Simulation summary

surface reaction SiH3CH3* → SiH2CH3* + H* on silicon-terminated NbSi2(10-12) precovered with 7.8 CH3O/nm², in-plane cell area 1.53 nm² | harmonic transition-state theory on rev-vdW-DF2 (remark: this method missed its lab check on clean surfaces' barriers; the surface itself rearranges; the layer rearranges into a higher form than its reference, and a lower one may exist; the barrier may be far too high, as the top wasn't joined to the reactant; no saddle, as the path falls straight to the products) | log₁₀ of the reaction probability per gas-surface collision at 300 °C, without blocking by the layer: -12.4
the reaction SiH3CH3* → CH3* + SiH3* on Si-terminated C54-TiSi2(111) precovered with 4.4 CH3CH(CH3)O per nm², 1.36 nm² cell | harmonic transition-state theory on optB88-vdW//rev-vdW-DF2 (remark: the same calculation in rev-vdW-DF2 missed its lab check on clean surfaces' barriers; the layer has a lower arrangement that the search missed; the surface itself rearranges; counts from the reactant's rearranged layer; the top may be too high, as its layer is in a higher form than the reactant's; the search may have missed a lower arrangement of the layer) | log₁₀ of the reaction probability per gas-surface collision at 300 °C, without blocking by the layer: -20.7
reaction Ru(C6H6)(chd)* → Ru(C6H6)* + chd* on Al-terminated RuAl(100) precovered with 22.3 Ru per nm², 1.61 nm² cell, chd: 1,3-cyclohexadiene | harmonic transition-state theory on r2SCAN+rVV10//rev-vdW-DF2 (remark: the same calculation in rev-vdW-DF2 missed its lab check on clean surfaces' barriers; the search may have missed a lower arrangement of the layer; no saddle, and the path may rise further; may be too fast, as any rise to the separated fragments isn't counted) | log10 of the reactive uptake coefficient per gas-surface collision at T = 300 °C: 0.0
surface reaction MoOCl4_ads → MoCl4_ads + O_ads on Mo(321) with 10.8 × 10¹⁴ cm⁻² of preadsorbed NH, in-plane cell area 1.11 nm² | harmonic transition-state theory on optB88-vdW//rev-vdW-DF2 (remark: the same calculation in rev-vdW-DF2 missed its lab check on clean surfaces' barriers; the layer rearranges into a higher form than its reference, and a lower one may exist; only an estimate, as no saddle converged; may be too fast, as any rise to the separated fragments isn't counted) | log₁₀ of the reaction probability per gas-surface collision at 300 °C, without blocking by the layer: 0.0
the reaction CoCp(CO)2* → CoCp(CO)* + CO* on Si-terminated CoSi2(111) precovered with 8.1 Cl per nm², 1.49 nm² cell | harmonic transition-state theory on RPBE//rev-vdW-DF2 (remark: the surface itself rearranges; may be too fast, as any rise to the separated fragments isn't counted) | log₁₀ of the reaction probability per gas-surface collision at 300 °C, without blocking by the layer: -20.1
the reaction Cu(hfac)(vtms)* → Cu(hfac)* + vtms* on Al-terminated θ-CuAl2(001) precovered with 21.9 Cu per nm², 1.83 nm² cell, hfac: hexafluoroacetylacetonate, vtms: vinyltrimethylsilane, SiC5H12 | harmonic transition-state theory on RPBE//rev-vdW-DF2 (remark: the surface itself rearranges; counts from the reactant's rearranged layer; the layer is metastable; may be too fast, as any rise to the separated fragments isn't counted) | log10 of the reactive uptake coefficient per gas-surface collision at T = 300 °C: -11.7
decomposition of H2O* into OH* and H* over Rh(211) with MeCp preadsorbed at 1.7 × 10¹⁴ cm⁻², in-plane cell area 1.78 nm² | harmonic transition-state theory on RPBE//rev-vdW-DF2 (remark: the layer has a lower arrangement that the search missed; counts from the reactant's rearranged layer; any barrier to entering the layer is left out) | log₁₀ of the reaction probability per gas-surface collision at 300 °C, without blocking by the layer: -8.3
bond scission step SiHCl3* → SiCl3* + H* on the Ni/Si-terminated (111) facet of NiSi decorated with Ni adatoms at 7.8 nm⁻², in-plane cell area 1.16 nm² | harmonic transition-state theory on optB88-vdW//rev-vdW-DF2 (remark: the same calculation in rev-vdW-DF2 missed its lab check on clean surfaces' barriers; no saddle, as the path falls straight to the products; may be too fast, as any rise to the separated fragments isn't counted) | log10 of the reactive uptake coefficient per gas-surface collision at T = 300 °C: 0.0
the reaction CoCp(CO)2* → Co(cyclo[CCHCHCHCH])(CO)2* + H* on Co/Si-terminated CoSi(100) precovered with 1.9 (Cp) per nm², 1.56 nm² cell | harmonic transition-state theory on r2SCAN+rVV10//rev-vdW-DF2 (remark: the same calculation in rev-vdW-DF2 missed its lab check on clean surfaces' barriers; the slab's lower magnetic state isn't used; may be too fast, as any rise to the separated fragments isn't counted) | log₁₀ of the reaction probability per gas-surface collision at 300 °C, without blocking by the layer: 0.0
the reaction Si2H6* → SiH3SiH2* + H* on Si-terminated MnP-type RhSi(011) (axes b < a < c) precovered with 4.4 PF3 per nm², 1.58 nm² cell | harmonic transition-state theory on r2SCAN+rVV10//rev-vdW-DF2 (remark: the same calculation in rev-vdW-DF2 missed its lab check on clean surfaces' barriers; any barrier to entering the layer is left out) | log₁₀ of the reaction probability per gas-surface collision at 300 °C, without blocking by the layer: -0.9
reaction HCOOH* → HCO* + OH* on Ru(0001) precovered with 1.9 chd per nm², 1.59 nm² cell, chd: 1,3-cyclohexadiene | harmonic transition-state theory on optB88-vdW//rev-vdW-DF2 (remark: the same calculation in rev-vdW-DF2 missed its lab check on clean surfaces' barriers; any barrier to entering the layer is left out) | log₁₀ of the reaction probability per gas-surface collision at 300 °C, without blocking by the layer: 0.0
the reaction Ir(CH2CHCH2)(CO)3* → Ir(CO)3* + CH2CHCH2* on Ir(111) precovered with 5.6 NH per nm², 1.61 nm² cell | harmonic transition-state theory on optB88-vdW//rev-vdW-DF2 (remark: the same calculation in rev-vdW-DF2 missed its lab check on clean surfaces' barriers; the layer has a lower arrangement that the search missed; the barrier may be far too high, as the path may not begin at the reactant's lowest pose; the layer rearranges into a higher form than its reference, and a lower one may exist; the search may have missed a lower arrangement of the layer; the barrier may be far too high, as the top wasn't joined to the reactant; no saddle, as the path falls straight to the products; may be too fast, as any rise to the separated fragments isn't counted) | log₁₀ of the reaction probability per gas-surface collision at 300 °C, without blocking by the layer: 0.0